{"formula": "a Si dangling bond (backed by two O and one Si) near the interface of SiO2 on Si(110)", "case": "1.4 Å into the amorphous SiO2 from interface 1, total charge 0, reaction: Si• + H2O → Si-OH + H", "xc": "LC-ωPBE + transition-state theory with a kT/h prefactor", "remark": "one path at one site in one model; the released atom ends up bonded, not free; an end point may not be fully relaxed; more than one step, with one saddle converged; not checked against measurements", "log10 of the ZPE-corrected reverse rate constant in s⁻¹ at 125 °C": -0.8, "log10 of the ZPE-corrected reverse rate constant in s⁻¹ at 400 °C": 5.0}
{"formula": "Ge vacancy near the interface of pseudomorphic Si0.75Ge0.25 on Si(001)", "case": "4.9 Å from interface 1 on the Si0.75Ge0.25 side, at a site with 1 Ge and 3 Si nearest neighbours", "xc": "TASK", "remark": "one site in one model; shallow levels aren't counted", "stable defect charge at E_F − E_V = 0, with E_V that of Si0.75Ge0.25 [e]": 0.00, "q(E_F = E_CBM), Si0.75Ge0.25 [e]": -2}
{"formula": "isolated Rb⁰–Y⁰ atom pair", "case": "lowest state found, referenced to the free atoms", "xc": "scalar-relativistic PBE0", "remark": "not checked against measurements", "energy relative to the separated atoms at R = 2.2 Å [eV]": 3.117, "energy relative to the separated atoms at R = 2.4 Å [eV]": 1.595, "energy relative to the separated atoms at R = 2.6 Å [eV]": 0.787, "energy relative to the separated atoms at R = 2.8 Å [eV]": 0.324, "energy relative to the separated atoms at R = 3 Å [eV]": 0.053, "energy relative to the separated atoms at R = 3.25 Å [eV]": -0.112}
{"formula": "an adlayer of acac on Mo(111)", "case": "1.55 nm² cell, acac: acetylacetonate", "xc": "rev-vdW-DF2", "remark": "a forced packing, past saturation", "surface work function at 4.5 adsorbates/nm² [eV]": 3.63, "average Bader charge per adsorbate at a coverage of 4.5 nm⁻² [e]": -1.08}
{"formula": "N2H4* → NH2NH* + H* on Ru(0001) already carrying 11.8 × 10¹⁴ O adatoms/cm²", "case": "1.02 nm² surface supercell", "xc": "optB88-vdW//rev-vdW-DF2", "remark": "the same calculation in rev-vdW-DF2 missed its lab check on clean surfaces' barriers", "activation energy from the adsorbed reactant [eV]": 1.58, "reverse activation barrier from the separately adsorbed products [eV]": 1.35, "change in transition-state energy from the clean surface, with both energies relative to the gas [eV]": 0.87}
{"formula": "a-In–Ga–Zn–O with cation ratio In:Ga:Zn = 2:1:1", "case": "O atom (bonded to 1 In, 1 Ga and 1 Zn; 3.21 Å from the defect) at interstitial H (charge +1; as a hydroxyl; nearest metals Zn at 2.4 Å, Ga at 2.5 Å, In at 2.7 Å, Zn at 2.8 Å and Ga at 3.1 Å)", "xc": "HSE06 on r²SCAN geometries", "remark": "such values missed their lab check; a learned potential made the glass", "¹⁷O C_Q [MHz]": 5.64}
{"formula": "Ru_i in amorphous Ru50Zr50", "case": "optimized from starting points in the largest free-volume pockets, avg. over sites", "xc": "DFT-r2SCAN", "remark": "a learned potential made the glass", "Ru Bader charge at the local minimum [e]": -1.38, "atomic volume of Ru at its relaxed site from Bader analysis [Å3]": 21.6, "Ru magmom, relaxed site [μ_B]": 0.0, "nearest-neighbor distance of Ru in the relaxed structure [Å]": 2.53}
{"formula": "Cu2O(100) slab with 5.6 bridge-bonded OH per nm² (native Cu oxide model)", "case": "reaction O-H* + Mo(MeCp)(CO)2(NO) → O-Mo(CO)2(NO)* + MeCpH (Mo(MeCp)(CO)2(NO) = dicarbonyl(methylcyclopentadienyl)(nitrosyl)molybdenum), 1.43 nm² periodic slab, gas held at 10 Pa", "xc": "transition-state theory on rev-vdW-DF2//r²SCAN+rVV10", "remark": "this method missed its lab check on sticking probabilities", "log10 of the net rate per site in s⁻¹ at 150 °C, ignoring competing reactions": -8.2, "log10 of the net rate per site in s⁻¹ at 250 °C, ignoring competing reactions": -7.0, "log10 of the net rate per site in s⁻¹ at 350 °C, ignoring competing reactions": -6.1, "log10 of the net rate per site in s⁻¹ at 450 °C, ignoring competing reactions": -5.5}